Compound & Symmetry & Case & Functional & Result \\
\hline
Ga$_2$CdZnCu$_2$S$_6$ & P1 & - & BEEF-vdW & calculated band gap 0.52 eV \\
Ga$_2$Br$_3$I$_3$ & P-6 & at 3 GPa & DFT (LDA) & calculated band gap 1.43 eV \\
ZnLaCa & I4mm & - & MACE-MPA-0 (machine-learned potential) & lowest optical phonon at the zone centre (negative if imaginary) 89.15 cm⁻¹ \\
SrLaRu2Ge2 & P4mm & +6.75% shear strain between [100] and [001] & DFT-HSE06 & calculated band gap 0.00 eV \\
VTaSiC3 & P3m1 & +1% uniaxial strain along [1-100] & optB88-vdW & density of states within about 0.2 eV of the Fermi level 0.470 states/eV per atom \\
Ti$_2$BAs & Cmcm & using the Zr$_2$BAs cell parameters & DFT-r2SCAN & density of states within about 0.2 eV of the Fermi level 0.517 states/eV per atom \\
germanium(II) sulfide & Imma & - & PBEsol+D3(BJ)+SOC & density of states within about 0.2 eV of the Fermi level 0.052 states/eV per atom \\
Mo$_3$Zr$_3$Ge$_2$Si & P-62m & - & DFT-PBEsol & density of states within about 0.2 eV of the Fermi level 1.046 states/eV per atom; shear modulus (Hill average) 83.06 GPa; Young's modulus (Hill average) 216.3 GPa; elastic constant C11 285.0 GPa; elastic constant C12 133.6 GPa; elastic constant C13 138.9 GPa \\
CrMoP2 & P-6m2 & P-6m2 order with 19% unlike pairs & DFT-r2SCAN & volume 13.3 Å³ per atom \\
GaIn$_6$N$_2$Sb$_5$ & R3m & - & DFT-r2SCAN & density 5.767 g/cm³; mean distance to the nearest neighbour 2.525 Å; lattice constant a 4.334 Å; lattice constant c 74.09 Å; mean distance from the N site to its 4 nearest neighbours 2.402 Å \\
RbNiO6I & P312 & at 6 GPa & DFT-r2SCAN & volume 14.0 Å³ per atom \\
CoTiSi & Pnma & uniaxial [100] strain of -2% & DFT-r2SCAN & volume 12.7 Å³ per atom \\